Computed values

- HgSnPbS₃ in I4mm: PBEsol formation enthalpy -0.34 eV atom⁻¹
- V₃HfSi₄ in Pm: PBE V-site bond length averaged over the 7 nearest neighbours 2.565 Å